Calculated properties

| compound | symmetry | case | theory | remark | result | lab value |
|---|---|---|---|---|---|---|
| monoclinic Hg4 S1 Se3 | Cc | - | r2SCAN+D4 | - | E_onset (α = 10 μm⁻¹) 2.363 eV; refractive index at 589 nm 3.553; extinction coefficient at 589 nm 0.298; refractive index at 193 nm 1.224; extinction coefficient at 193 nm 1.904 | - |
| cubic Pb3 Se4 Zn1 | P-43m | - | HSEsol | - | E_onset (α = 10 μm⁻¹) 2.054 eV; R at 589 nm 33.02 %; refractive index at 589 nm 3.597; extinction coefficient at 589 nm 0.593; refractive index at 193 nm 1.107; extinction coefficient at 193 nm 1.749 | - |
| tetragonal K1 Sb1 Sr1 | P4/nmm | - | DD-RSH-CAM | - | E_onset (α = 10 μm⁻¹) 2.498 eV; R at 589 nm 23.75 %; refractive index at 589 nm 2.901; extinction coefficient at 589 nm 0.029; refractive index at 193 nm 0.694; extinction coefficient at 193 nm 1.300 | - |
| gamma-tellurium dioxide | - | +1% uniaxial strain parallel to [001] | HSE | - | E_onset (α = 10 μm⁻¹) 4.704 eV; R at 589 nm 11.61 %; refractive index at 589 nm 2.034; extinction coefficient at 589 nm 0.000; refractive index at 193 nm 2.161; extinction coefficient at 193 nm 0.950 | unstrained TeO2 (P41212): refractive index = 2.26 (at 633 nm) |
| hexagonal delafossite YCuO2 | - | -4.5% equibiaxial strain in (0001) | r²SCAN | - | E_onset (α = 10 μm⁻¹) 3.149 eV; R at 589 nm 16.16 %; refractive index at 589 nm 2.345; extinction coefficient at 589 nm 0.000; refractive index at 193 nm 2.175 | - |
| rhombohedral lead zirconate (PbZrO3) | R3c | - | TASK | - | E_onset (α = 10 μm⁻¹) 5.060 eV; R at 589 nm 14.48 %; refractive index at 589 nm 2.228; extinction coefficient at 589 nm 0.000; refractive index at 193 nm 3.265; extinction coefficient at 193 nm 1.284 | PbZrO3 (Pbam): refractive index = 2.16 (at 589 nm, least principal value) |
| monoclinic S1 Se1 Si1 | P2_1/c | -2% uniaxial strain parallel to [001] | r2SCAN+D3(BJ) | - | E_onset (α = 10 μm⁻¹) 3.804 eV; R at 589 nm 17.94 %; refractive index at 589 nm 2.469; extinction coefficient at 589 nm 0.000; refractive index at 193 nm 2.513; extinction coefficient at 193 nm 1.637 | - |
| monoclinic mercury(II) molybdate (HgMoO4) | P2/c | - | r²SCAN | - | E_onset (α = 10 μm⁻¹) 2.789 eV; refractive index at 589 nm 2.931; extinction coefficient at 589 nm 0.021; refractive index at 193 nm 1.667; extinction coefficient at 193 nm 1.124 | - |
| monoclinic Ag1 Cd2 In1 S4 | Cm | - | N12 | - | E_onset (α = 10 μm⁻¹) 2.949 eV; R at 589 nm 19.99 %; refractive index at 589 nm 2.588; extinction coefficient at 589 nm 0.254; refractive index at 193 nm 2.171; extinction coefficient at 193 nm 1.489 | - |
| monoclinic Ge1 O2 Sn1 | Pc | +1% biaxial strain parallel to (010), zero out-of-plane strain | rev-vdW-DF2 | - | E_onset (α = 10 μm⁻¹) 2.943 eV; R at 589 nm 23.43 %; refractive index at 589 nm 2.875; extinction coefficient at 589 nm 0.048; refractive index at 193 nm 1.537; extinction coefficient at 193 nm 1.212 | - |
| Sc2Ge2O5 | P-3m1 | - | r²SCAN | doubtful: the k-mesh, or the interpolation on it, may be too coarse | E_onset (α = 10 μm⁻¹) 2.493 eV | - |
| cubic double perovskite strontium aluminum tantalate | - | +1.5% equibiaxial strain in (110) | r2SCAN0 | - | E_onset (α = 10 μm⁻¹) 6.824 eV; R at 589 nm 9.967 %; refractive index at 589 nm 1.923; extinction coefficient at 589 nm 0.000; refractive index at 193 nm 2.438; extinction coefficient at 193 nm 0.022 | - |